Simulation summary

## triclinic AgMo$_{2}$O$_{7}$ (space group P$\bar{1}$)
r²SCAN+U results
K$_{0}$: 44 GPa

## hexagonal Ho$_{3}$Er$_{3}$Ta$_{4}$B$_{20}$ (space group P6/mmm)
r²SCAN+rVV10 results
K$_{0}$: 229 GPa

## TiRh3Al2 (space group Cmme)
r²SCAN results
K$_{0}$: 214 GPa

## monoclinic Cs$_{3}$B$_{3}$Te$_{2}$Se$_{4}$ (space group C2/c)
r²SCAN+rVV10 results
K$_{0}$: 19 GPa

## rhombohedral InTaF$_{6}$ (space group R$\bar{3}$)
r²SCAN results
K$_{0}$: 18 GPa

## stillwellite-type strontium borophosphate
r²SCAN results
K$_{0}$: 98 GPa

## trigonal W$_{3}$C$_{2}$ (space group P31m)
r²SCAN results
K$_{0}$: 356 GPa

## Pt8PSe7 (space group R3m)
r²SCAN results
K$_{0}$: 53 GPa

## orthorhombic ThRu$_{2}$P$_{2}$ (space group Pnma)
r²SCAN+rVV10 results
K$_{0}$: 204 GPa

## trigonal K$_{8}$Zr$_{18}$N$_{27}$ (space group P$\bar{3}$m1)
r²SCAN results
K$_{0}$: 129 GPa

## Pb2Bi2Cu2O4TeSe (space group P4mm)
r²SCAN+rVV10 results
K$_{0}$: 52 GPa

## tetragonal CdBe$_{3}$S$_{4}$ (space group I$\bar{4}$2m)
r²SCAN+rVV10 results
K$_{0}$: 88 GPa

## trigonal Al$_{4}$Si$_{13}$C$_{15}$PN$_{3}$ (space group P3)
r²SCAN results
K$_{0}$: 221 GPa

## monoclinic NiPd$_{3}$Si$_{4}$ (space group Pm)
r²SCAN results
K$_{0}$: 167 GPa

## orthorhombic TiVO$_{4}$ (space group Pca2$_{1}$)
r²SCAN results
K$_{0}$: 175 GPa

## orthorhombic Y$_{7}$Pd$_{2}$Au (space group Cmc2$_{1}$)
r²SCAN results
K$_{0}$: 59 GPa